Calculated properties

| crystal | space group | system | method | result | measured |
|---|---|---|---|---|---|
| Ga2Y | P6/mmm | - | PBE+rVV10L | density of states within about 0.2 eV of the Fermi level 0.418 states/eV per atom; mean Fermi velocity 6.341 10⁵ m/s | - |
| rock-salt ZrN | Fm-3m | -2.25% biaxial strain in the (001) plane, other dimensions held | PBEsol | lowest optical phonon at the zone centre (negative if imaginary) 502.6 cm⁻¹; resistivity from phonons at 300 K (in the basal plane) 8.720 μΩ cm; resistivity from phonons at 300 K (along c) 11.08 μΩ cm; electron-phonon coupling constant λ 0.641; electrons' mean free path at 300 K 7.103 nm | unstrained ZrN (Fm-3m): resistivity = 20 μΩ cm (ceramic), electron–phonon coupling constant = 0.67; unstrained ZrN (cubic (A1), Fm-3m): resistivity = 13.6 μΩ cm |
| TiAgS2 | P-3m1 | - | WC | density of states within about 0.2 eV of the Fermi level 0.617 states/eV per atom; mean Fermi velocity 3.331 10⁵ m/s | - |
| famatinite-type Ga3InP4 | - | - | HSE06@PBE | calculated smallest direct gap 2.147 eV | - |
| Pd2GeSi | Pmm2 | - | PBEsol | density of states within about 0.2 eV of the Fermi level 0.243 states/eV per atom; mean Fermi velocity 7.426 10⁵ m/s; shear modulus (Hill average) 46.58 GPa; Young's modulus (Hill average) 127.2 GPa; Drude plasma energy (mean over directions) 5.431 eV; resistivity times mean free path, ρλ (mean over directions) 15.19 10⁻¹⁶ Ω m² | - |
| Ta3HfC4 | P4/mmm | - | PBEsol | density of states within about 0.2 eV of the Fermi level 0.308 states/eV per atom; shear modulus (Hill average) 219.6 GPa; Young's modulus (Hill average) 536.2 GPa; elastic constant C11 594.6 GPa; elastic constant C12 230.7 GPa; elastic constant C13 135.2 GPa | - |
| HfGeN2 | R3m | - | rVV10 | energy of formation -0.5 eV per atom | - |
| AlGaN2 | R3m | uniaxial [1-100] strain of +1% | PBE | volume 11 Å³ per atom | - |